Task: estimate the LDA result for RhCo2 [C2/m] (-1% [010] uniaxial strain).
Answer: average DOS within approximately ±0.2 eV of the Fermi level 1.638 states/eV per atom, spin polarisation in the vicinity of the Fermi level -5.97 % and maximum local spin moment 1.514 μ_B

Task: estimate the LAK result for TaWN2 [Pmm2].
Answer: average DOS within approximately ±0.4 eV of the Fermi level 0.385 states/eV per atom

Q: What does r2SCAN give for Mg2Zn3O5 [Cm] (+1.2% biaxial strain in the (001) plane) (remark: doubtful)?
A: The reciprocal of the direction-averaged inverse hole effective mass is 0.891 m0.

Task: estimate the rev-vdW-DF2 result for Janus SnSSe [P3m1].
Answer: formation energy per atom -0.35 eV/atom

Task: estimate the PBEsol result for ordered ZnS0.25Se0.25Te0.5 [Cm].
Answer: CBM effective mass 0.10 m0

Q: What does PBEsol give for Bi2AlFeO6 [R3] (remark: not the ground state)?
A: The lowest Γ-point phonon frequency excluding acoustic modes (imaginary reported as negative) is 87.31 1/cm.

Task: estimate the PET-OMat-S (machine-learned potential) result for MgGa2GeN4 [I-4] (-0.75% biaxial strain in the (001) plane).
Answer: V/N 11.8 Å³ per atom

Task: estimate the HSEsol result for a free-standing 2D crystal of tin selenide (strained +0.75% along both in-plane axes).
Answer: theoretical minimum direct band gap 1.393 eV